Formula, Case, Method, Remark, ²⁷Al quadrupolar coupling constant [MHz], Spin-up minus spin-down electron count in the atom's Voronoi cell [electrons]
wurtzite AlN, "vacancy–Mg defect pair (Va_N–Mg_Al), charge +1, spin 1/2, about Cs symmetry, nucleus: Al with 4 N at 1.84 to 1.90 Å, 3.16 Å from the atom with the most spin", DD-PBE0 on HSE06 geometries, -, -4.39, 0.004
alpha-Al₂O₃, "H–Ca defect pair (Hᵢ–Ca_Al), charge -1, spin 1/2, about C1 symmetry, nucleus: Al with 6 O at 1.84 to 1.98 Å and 1 H at 1.91 Å, 1.91 Å from the atom with the most spin", PBEsol on HSE06 geometries, this charge is never the stable one, -3.29, 0.007